Calculated properties

When cubic BaSr3Te4 [Pm-3m, No. 221] (evaluated at temperature T = 600 K) is calculated with r2SCAN+rVV10, the 50% thermal conductivity accumulation frequency is 48 1/cm and the 90% thermal conductivity accumulation frequency is 81 1/cm.
When electrons in K2NiF4-type Ba2ZrS4 is calculated with HSE06+SOC, the thermoelectric power at 300 K and a carrier density of 1e+18 cm⁻³ is -450 uV/K, the thermoelectric power at 300 K and a carrier density of 1e+19 cm⁻³ is -252 uV/K and the thermoelectric power at 300 K and a carrier density of 1e+20 cm⁻³ is -70 uV/K.
We ran r2SCAN+rVV10 and r2SCAN on tetragonal Cd2SnSiAs4 [I-4, No. 82] and found that its elastic constant C16 is 0.6 GPa.
We ran DFT-r2SCAN on B2 PdCu and found that its Drude plasma frequency is 6.0 eV, its Fermi-surface rms of the electron group velocity is 0.53 ×10⁶ m/s, its total DOS at the Fermi level (both spins) is 0.65 per eV per atom, its λ is 0.10, its electron-phonon coupling parameter for transport is 0.15 and its energy below which phonons contribute 50% of the transport coupling constant λtr is 15 meV.
In the lab, InSbSe3 (α, orthorhombic) shows a density of 6.07 g/cm³. We ran r2SCAN+rVV10 on orthorhombic InSbSe3 [Pnma, No. 62] and found that its hull distance is 0.0 meV/atom, its atomisation energy per atom is 3.20 eV per atom, its ρ is 5.80 g/cm³ and its formation enthalpy with spin-orbit coupling is -0.487 eV per atom.
We ran r2SCAN+SOC on holes in C6H4AgN5 [P-1] (remark: The holes are so heavy that they may hop rather than move in bands, which the calculation assumes) and found that its thermoelectric power at 300 K and a carrier density of 1e+18 cm⁻³ is 726 uV/K, its thermoelectric power at 300 K and a carrier density of 1e+19 cm⁻³ is 528 uV/K, its thermoelectric power at 300 K and a carrier density of 1e+20 cm⁻³ is 331 uV/K and its thermoelectric power at 300 K and a carrier density of 1e+21 cm⁻³ is 149 uV/K.
We ran DFT-r2SCAN on Hf2N2S [Immm] and found that its Hf–N nearest-neighbor distance is 2.12 Å and its Hf–S nearest-neighbor distance is 2.65 Å.
We ran r2SCAN and HSE06 on monoclinic CsVP2S7 [C2, No. 5] and found that its elastic constant C44 is 2.5 GPa, its elastic constant C55 is 7.4 GPa, its elastic constant C66 is 18.9 GPa, its elastic constant C15 is 0.5 GPa, its elastic constant C25 is -3.0 GPa and its elastic constant C35 is 0.5 GPa.
When monoclinic Sr2(SeO4)F2 [C2/c, No. 15] (evaluated at temperature T = 600 K) is calculated with DFT-r2SCAN, the lattice thermal conductivity is 1.2 W/(m K), the isotopically pure lattice thermal conductivity is 1.2 W/(m K), the lattice thermal conductivity at a crystallite size of 100 nm is 1.2 W/(m K), the thermal diffusivity due to phonons is 0.46 mm²/s, the isochoric volumetric heat capacity is 2.66 MJ/(m³ K) and the heat-capacity-weighted relative anharmonic linewidth (% of phonon frequency) is 6.6.
We ran DFT-r2SCAN on orthorhombic LaScS3 [Pnma, No. 62] (evaluated at temperature T = 300 K) and found that its a-axis lattice thermal conductivity of a single 100 nm grain is 1.9 W/(m K), its grain-interior phonon thermal conductivity parallel to b at 100 nm grain size is 1.9 W/(m K) and its κL along c in a single 100 nm grain is 1.5 W/(m K).
When SrLaGa3O7 [Cmm2] is calculated with DFT-r2SCAN, the heat of formation is -2.68 eV per atom.
We ran HSE06+SOC on electrons in monoclinic TeO3 [C2/m, No. 12] and found that its thermoelectric power at 300 K and a carrier density of 1e+18 cm⁻³ is -394 uV/K, its thermoelectric power at 300 K and a carrier density of 1e+19 cm⁻³ is -204 uV/K and its thermoelectric power at 300 K and a carrier density of 1e+20 cm⁻³ is -64 uV/K.
When holes in rhombohedral MoS2 is calculated with PBEsol on HSE06 bands (remark: The mobility isn't shown to be converged with the carriers' mesh of wavevectors), the drift mobility along the a axis at 300 K is 410 cm²/(V s) and the c-axis drift mobility (300 K) is 200 cm²/(V s).
When hexagonal LaZnSn [P63/mmc, No. 194] is calculated with DFT-r2SCAN, the thermal expansion coefficient along the a axis at 300 K is 8.9 ppm/°C, the linear thermal expansion coefficient αb at 300 K is 8.9 ppm/°C and the coefficient of thermal expansion (CTE) in the c direction at 300 K is 18.9 ppm/°C.
When Th3P4-type Zr3N4 is calculated with DFT-r2SCAN (remark: signs depend on the cell's orientation), the r41 Pockels coefficient is 1.21 pm/V.
We ran HSE06+SOC on electrons in rhombohedral Ba2PCl [R-3m, No. 166] and found that its thermoelectric power at 900 K and a carrier density of 1e+18 cm⁻³ is -651 uV/K, its thermoelectric power at 900 K and a carrier density of 1e+19 cm⁻³ is -454 uV/K, its thermoelectric power at 900 K and a carrier density of 1e+20 cm⁻³ is -260 uV/K and its thermoelectric power at 900 K and a carrier density of 1e+21 cm⁻³ is -98 uV/K.
We ran HSE06+SOC on electrons in Cu2HgSiSe2S2 [C2] and found that its largest ratio of power factor to scattering time at 300 K is 3.6 ×10¹⁰ W/(m K² s), its largest ratio of power factor to scattering time at 600 K is 13 ×10¹⁰ W/(m K² s) and its largest ratio of power factor to scattering time at 900 K is 25 ×10¹⁰ W/(m K² s).
We ran DFT-r2SCAN on orthorhombic NaLi2AsO4 [Pmn21, No. 31] and found that its one-dimensional rms displacement of Na atoms at 298 K is 0.126 Å, its one-dimensional rms displacement of Li atoms at 298 K is 0.110 Å, its one-dimensional rms displacement of As atoms at 298 K is 0.078 Å and its one-dimensional rms displacement of O atoms at 298 K is 0.100 Å.
We ran DFT-r2SCAN on KZn4(BO3)3 [P2/c] (remark: without LO-TO splitting) and found that its ω_max(Γ) is 1402 1/cm.
We ran r2SCAN+rVV10 on monoclinic MnSb2N4H8S4 [C2/c, No. 15] (remark: without LO-TO splitting) and found that its ω_max(Γ) is 3421 1/cm.
When electrons in monoclinic Ba3P14 [P21/c, No. 14] is calculated with r2SCAN+SOC, the thermoelectric power at 900 K and a carrier density of 1e+18 cm⁻³ is -734 uV/K, the thermoelectric power at 900 K and a carrier density of 1e+19 cm⁻³ is -535 uV/K, the thermoelectric power at 900 K and a carrier density of 1e+20 cm⁻³ is -338 uV/K and the thermoelectric power at 900 K and a carrier density of 1e+21 cm⁻³ is -148 uV/K.
When Ca2BiCrO6 [Cmc21] is calculated with r2SCAN+U, the vibrational Helmholtz free energy at 50 K is 61 meV/atom, the vibrational Helmholtz free energy at 100 K is 59 meV/atom, the vibrational Helmholtz free energy at 200 K is 48 meV/atom, the vibrational Helmholtz free energy at 298 K is 29 meV/atom, the vibrational Helmholtz free energy at 600 K is -67 meV/atom and the vibrational Helmholtz free energy at 1000 K is -250 meV/atom.
When stannite-type Cu2CdSnTe4 is calculated with r2SCAN+rVV10, the pressure derivative of the highest mode frequency is 5.3 cm-1/GPa, the Grüneisen parameter of the highest-frequency mode is 1.43, the lowest mode gamma of vibrations at 50 cm-1 or higher is -0.6 and the B is 52 GPa.
We ran DFT-r2SCAN on Cr2S3 [P-31c] (at 600 K) and found that its phonon frequency below which 50% of the heat is carried for a grain size of 100 nm is 87 1/cm and its phonon frequency below which 90% of the heat is carried for a grain size of 100 nm is 168 1/cm.
When Cu2Ru3O8 [C2/m] is calculated with DFT-r2SCAN, the rms displacement of Cu along the a axis at 298 K is 0.083 Å, the rms displacement of Cu along the b axis at 298 K is 0.070 Å, the rms displacement of Cu along c at 298 K is 0.081 Å, the rms displacement of Ru along the a axis at 298 K is 0.069 Å, the rms displacement of Ru along the b axis at 298 K is 0.054 Å and the rms displacement of Ru along c at 298 K is 0.055 Å.
When MnCr2F8 [I-42m] (at 600 K) is calculated with r2SCAN+U, the median free path ℓ of the phonons that carry heat is 3.8 nm, the v_median of heat-carrying phonons is 2.6 km/s and the median relaxation time τ of the heat carriers is 1.4 ps.
When electrons in monoclinic Sb2Te3 [C2/m, No. 12] is calculated with r2SCAN+SOC (remark: The undoped crystal's own electrons and holes change the coefficient by 10 μV/K or more up to 10¹⁹ per cm³ at 600 K and up to 10²⁰ at 900 K, and the second set's often at heavier doping and lower temperature too. Those values hang on the gap, and on giving electrons and holes the same relaxation time. r2SCAN usually makes a gap too narrow. HSE06 gives these bands a gap of 0.38 eV), the thermoelectric power at 900 K and a carrier density of 1e+18 cm⁻³ is -52 uV/K, the thermoelectric power at 900 K and a carrier density of 1e+19 cm⁻³ is -115 uV/K, the thermoelectric power at 900 K and a carrier density of 1e+20 cm⁻³ is -177 uV/K and the thermoelectric power at 900 K and a carrier density of 1e+21 cm⁻³ is -68 uV/K.
We ran r2SCAN+SOC on orthorhombic TaNiB2 [Pnma, No. 62] (remark: The undoped crystal's own electrons and holes change the coefficient by 10 μV/K or more up to 10²¹ per cm³ at 300 K, up to 10²¹ at 600 K and up to 10²¹ at 900 K, and the second set's often at heavier doping and lower temperature too. Those values hang on the overlap, and on giving electrons and holes the same relaxation time. r2SCAN can close a real gap. HSE06 gives these bands no gap) and found that its σc/τ (undoped, 300 K) is 73 ×10¹⁸ per Ω m s, its σc/τ (undoped, 600 K) is 79 ×10¹⁸ per Ω m s and its σc/τ (undoped, 900 K) is 86 ×10¹⁸ per Ω m s.
We ran DFT-r2SCAN on orthorhombic Nb2Pd3Se8 [Pbam, No. 55] (evaluated at temperature T = 600 K) and found that its cubic anharmonic force as a percentage of the harmonic force at classical thermal displacements is 23, its 4ph percentage of the scattering rate of heat-carrying modes is 13 and its coherences' conductivity κC as a percentage of total lattice thermal conductivity is 3.
When holes in rocksalt CsH is calculated with HSE06+SOC, the thermoelectric power at 600 K and a carrier density of 1e+18 cm⁻³ is 663 uV/K, the thermoelectric power at 600 K and a carrier density of 1e+19 cm⁻³ is 465 uV/K, the thermoelectric power at 600 K and a carrier density of 1e+20 cm⁻³ is 271 uV/K and the thermoelectric power at 600 K and a carrier density of 1e+21 cm⁻³ is 109 uV/K.
We ran HSE06+SOC on holes in monoclinic Hg2Cr2O8·H2O [C2/c, No. 15] and found that its thermoelectric power at 300 K and a carrier density of 1e+18 cm⁻³ is 709 uV/K, its thermoelectric power at 300 K and a carrier density of 1e+19 cm⁻³ is 511 uV/K, its thermoelectric power at 300 K and a carrier density of 1e+20 cm⁻³ is 313 uV/K and its thermoelectric power at 300 K and a carrier density of 1e+21 cm⁻³ is 123 uV/K.
We ran DFT-r2SCAN on π-ErBO3 (remark: without LO-TO splitting) and found that its ω_max(Γ) is 1220 1/cm.